DFT results

2H-aluminum nitride, Ir_Al, charge -2, spin 1, about C3v symmetry, nucleus: Ir with 4 N at 2.03 to 2.25 Å, part of the defect and with the most spin by r2SCAN on HSE06 geometries (remark: transition-metal guests' couplings missed their lab check; the orbital term is left out, and may be large; the isotropic part lacks core polarization; in a test radical the isotropic part was over 25% off the all-electron value) => axial ¹⁹³Ir hyperfine coupling b (A∥ = a + 2b) -5.09 MHz
beta-gallium oxide, Ir_Ga, charge +2, spin 1, on the Ga site with 6 O at a mean 2.00 Å, about Cs symmetry, nucleus: Ir with 6 O at 1.91 to 2.01 Å, part of the defect and with the most spin by DD-PBE0 on HSE06 geometries (remark: transition-metal guests' couplings missed their lab check; the orbital term is left out, and may be large; the isotropic part lacks core polarization) => axial ¹⁹³Ir hyperfine coupling b (A∥ = a + 2b) 10.7 MHz
α-quartz SiO2 (P3221), interstitial Ir, charge 0, spin 1/2, about C1 symmetry, nucleus: Ir with 2 O at 1.97 to 2.11 Å and 1 Si at 2.25 Å, part of the defect and with the most spin by r2SCAN on HSE06 geometries (remark: transition-metal guests' couplings missed their lab check; the orbital term is left out, and may be large; the isotropic part lacks core polarization; in a test radical the isotropic part was over 25% off the all-electron value) => axial ¹⁹³Ir hyperfine coupling b (A∥ = a + 2b) -11.4 MHz
rutile (titanium dioxide), Ir_Ti, charge +2, spin 3/2, about D2h symmetry, nucleus: Ir with 6 O at 1.89 to 1.94 Å, part of the defect and with the most spin by PBEsol on HSE06 geometries (remark: transition-metal guests' couplings missed their lab check; the orbital term is left out, and may be large; the isotropic part lacks core polarization) => axial ¹⁹³Ir hyperfine coupling b (A∥ = a + 2b) -0.97 MHz